Within DFT-PBEsol, tetragonal Mg$_{3}$AgCu$_{2}$ [P4/mmm] is found to have a compression modulus of 75 GPa.

orthorhombic Ga$_{2}$Al$_{2}$In$_{3}$P$_{7}$ [Imm2] was studied in PET-OMat-S (machine-learned potential), where its compression modulus equals 70 GPa.

Within PET-OMat-S (machine-learned potential), trigonal Nb$_{5}$TiCN$_{5}$ [P3m1] is found to have a compression modulus of 292 GPa.

Within DFT-PBEsol, MnInCd [Pmmm] is found to have a compression modulus of 61 GPa.

RbLiZnO2 [P3m1] was studied in DFT-PBEsol, where its compression modulus equals 73 GPa.

trigonal HfNb$_{2}$C$_{3}$ [P-3m1] was studied in DFT-PBEsol, where its compression modulus equals 296 GPa.

Within DFT (LDA), CsRbLi4Sb2 [Pmm2] is found to have a compression modulus of 19 GPa.

Within PET-MAD-S 1.6+D3(BJ) (machine-learned potential), AsP5 [Cm] is found to have a compression modulus of 24 GPa.

Within DFT-PBEsol, tetragonal ScZrZnCd [I4/mmm] is found to have a compression modulus of 93 GPa.

RbScSnBr6 [P312] was studied in MACE-MPA-0 (machine-learned potential), where its compression modulus equals 9 GPa.

rhombohedral Ba$_{3}$Bi$_{2}$O$_{8}$ [R-3m] was studied in DFT-PBEsol, where its compression modulus equals 67 GPa.

trigonal AgScS$_{2}$ [P3m1] was studied in DFT-PBEsol, where its compression modulus equals 80 GPa.

Within DFT-PBEsol, tetragonal TaW$_{2}$Nb$_{2}$ [I4/mmm] is found to have a compression modulus of 237 GPa.

MgLu2RhO6 [R-3] was studied in DFT-PBEsol, where its compression modulus equals 120 GPa.

Within DFT-PBEsol, orthorhombic barium stannate (BaSnO$_{3}$) [Cmcm] is found to have a compression modulus of 130 GPa. As measured, BaSnO3 (cubic, Pm-3m) has a bulk modulus of 146 GPa (ceramic).

Within DFT-HSE06, trigonal TiMo$_{3}$C$_{2}$P$_{2}$ [P3m1] is found to have a compression modulus of 248 GPa.

PbCd5Te3S3 [P1] was studied in DFT-r2SCAN, where its compression modulus equals 43 GPa.

Within DFT-PBEsol, rhombohedral MgY$_{2}$SiO$_{6}$ [R-3] is found to have a compression modulus of 171 GPa.

Within PET-OMAD-S+D3(BJ) (machine-learned potential), HgGa4As4Se [R3m] is found to have a compression modulus of 66 GPa.

HfTiCu [P4/mmm] was studied in PET-OMat-S (machine-learned potential), where its compression modulus equals 116 GPa.

AgV2Ga4 [I4/mmm] was studied in PET-OMAD-S (machine-learned potential) (remark: doubtful: the cell is unstable against strain in DFT), where its compression modulus equals 119 GPa.

Within DFT-HSE06, tetragonal Sc$_{2}$CoAg [P4/mmm] is found to have a compression modulus of 83 GPa.

Within DFT-HSE06, trigonal ordered PbSi$_{0.5}$Ge$_{1.5}$ [P3m1] is found to have a compression modulus of 52 GPa.

MgYZn4 [Immm] was studied in DFT-PBEsol, where its compression modulus equals 69 GPa.

Within DFT-PBEsol, Zr2TiCu [P42/mmc] is found to have a compression modulus of 115 GPa.

cubic ZrVRu$_{2}$ [Fm-3m] was studied in DFT-HSE06, where its compression modulus equals 233 GPa.

Within DFT-PBEsol, tetragonal NbCu$_{2}$Ag [P4/mmm] is found to have a compression modulus of 156 GPa.

Within PET-OMAD-S (machine-learned potential), orthorhombic Ag$_{4}$Al [Immm] is found to have a compression modulus of 111 GPa.

Within PET-OMat-S (machine-learned potential), triclinic ordered Nb$_{4}$Mo$_{0.5}$W$_{0.5}$ [P-1] is found to have a compression modulus of 186 GPa.

Zr2CrN [P-3m1] was studied in DFT-PBEsol, where its compression modulus equals 129 GPa.

orthorhombic Hf$_{3}$CN$_{2}$ [Immm] was studied in PET-OMAD-S (machine-learned potential), where its compression modulus equals 252 GPa.

Po3TeSe8 [C2] was studied in rVV10, where its compression modulus equals 31 GPa.